detailed balance with unit sticking on rev-vdW-DF2 predicts that BH2Cl on the (111) surface of copper (remark: this method missed its lab check on binding energies) has a log10 of the desorption rate constant in s⁻¹ (200 °C) of 6.3, a log10 of the desorption rate constant in s⁻¹ (300 °C) of 8.1 and a log10 of the desorption rate constant in s⁻¹ (400 °C) of 9.3.
detailed balance with unit sticking on optB88-vdW//rev-vdW-DF2 predicts that CH3CH2CH3 adsorbed on the Si-terminated (112) surface of tetragonal WSi2 (remark: the same calculation in rev-vdW-DF2 missed its lab check on binding energies) has a log10 of the desorption rate constant in s⁻¹ (200 °C) of 11.2, a log10 of the desorption rate constant in s⁻¹ (300 °C) of 11.8 and a log10 of the desorption rate constant in s⁻¹ (400 °C) of 12.1.
detailed balance with unit sticking on optB88-vdW//rev-vdW-DF2 gives SiF3I adsorbed on Si-terminated hexagonal MoSi2(10-11) (remark: the same calculation in rev-vdW-DF2 missed its lab check on binding energies) a log10 of the desorption rate constant in s⁻¹ (200 °C) of 12.1, a log10 of the desorption rate constant in s⁻¹ (300 °C) of 12.7 and a log10 of the desorption rate constant in s⁻¹ (400 °C) of 13.1.
detailed balance with unit sticking on rev-vdW-DF2 gives SiH2Cl2 adsorbed on Ru/Si-terminated CsCl-type RuSi(110) (remark: this method missed its lab check on binding energies; some starts fell apart, so it may be short-lived) a log10 of the desorption rate constant in s⁻¹ (200 °C) of -1.0, a log10 of the desorption rate constant in s⁻¹ (300 °C) of 2.0 and a log10 of the desorption rate constant in s⁻¹ (400 °C) of 4.2.
detailed balance with unit sticking on optB88-vdW//rev-vdW-DF2 predicts that the CO2–NiSi(010) adsorption system (nickel/silicon surface termination, Miller indices in the b < a < c setting) (remark: the same calculation in rev-vdW-DF2 missed its lab check on binding energies) has a log10 of the desorption rate constant in s⁻¹ (200 °C) of 5.0, a log10 of the desorption rate constant in s⁻¹ (300 °C) of 6.9 and a log10 of the desorption rate constant in s⁻¹ (400 °C) of 8.2.
detailed balance with unit sticking on optB88-vdW//rev-vdW-DF2 gives CH3C(CH2)OH on Co/Si-terminated CoSi2(110) (remark: the same calculation in rev-vdW-DF2 missed its lab check on binding energies) a log10 of the desorption rate constant in s⁻¹ (200 °C) of 4.3, a log10 of the desorption rate constant in s⁻¹ (300 °C) of 6.7 and a log10 of the desorption rate constant in s⁻¹ (400 °C) of 8.4.
detailed balance with unit sticking on r²SCAN+rVV10//rev-vdW-DF2 gives CH3NH2 on Al-terminated θ-CuAl2(001) (remark: the same calculation in rev-vdW-DF2 missed its lab check on binding energies) a log10 of the desorption rate constant in s⁻¹ (200 °C) of 4.4, a log10 of the desorption rate constant in s⁻¹ (300 °C) of 6.4 and a log10 of the desorption rate constant in s⁻¹ (400 °C) of 7.9.
detailed balance with unit sticking on optB88-vdW//rev-vdW-DF2 predicts that CH3C(NH)NH2 on Al/Co-terminated CoAl(110) (remark: the same calculation in rev-vdW-DF2 missed its lab check on binding energies) has a log10 of the desorption rate constant in s⁻¹ (200 °C) of 1.7, a log10 of the desorption rate constant in s⁻¹ (300 °C) of 4.8 and a log10 of the desorption rate constant in s⁻¹ (400 °C) of 6.9.
detailed balance with unit sticking on rev-vdW-DF2 predicts that HI adsorbed on Si-terminated ZrSi2(021) (axes c < a < b) (remark: this method missed its lab check on binding energies) has a log10 of the desorption rate constant in s⁻¹ (200 °C) of 10.2, a log10 of the desorption rate constant in s⁻¹ (300 °C) of 11.0 and a log10 of the desorption rate constant in s⁻¹ (400 °C) of 11.5.
detailed balance with unit sticking on RPBE//rev-vdW-DF2 predicts that BH2Cl adsorbed on Ir(111) (remark: the same calculation in rev-vdW-DF2 missed its lab check on binding energies) has a log10 of the desorption rate constant in s⁻¹ (200 °C) of 4.1, a log10 of the desorption rate constant in s⁻¹ (300 °C) of 6.3 and a log10 of the desorption rate constant in s⁻¹ (400 °C) of 7.8.
detailed balance with unit sticking on r²SCAN+rVV10//rev-vdW-DF2 gives MoO2I2 adsorbed on the Si-terminated Mo5Si3(110) surface (remark: the same calculation in rev-vdW-DF2 missed its lab check on binding energies) a log10 of the desorption rate constant in s⁻¹ (200 °C) of -20.5, a log10 of the desorption rate constant in s⁻¹ (300 °C) of -13.8 and a log10 of the desorption rate constant in s⁻¹ (400 °C) of -9.0.
detailed balance with unit sticking on optB88-vdW//rev-vdW-DF2 predicts that BH3 on the (111) surface of molybdenum (remark: the same calculation in rev-vdW-DF2 missed its lab check on binding energies) has a log10 of the desorption rate constant in s⁻¹ (200 °C) of -11.3, a log10 of the desorption rate constant in s⁻¹ (300 °C) of -6.4 and a log10 of the desorption rate constant in s⁻¹ (400 °C) of -3.0.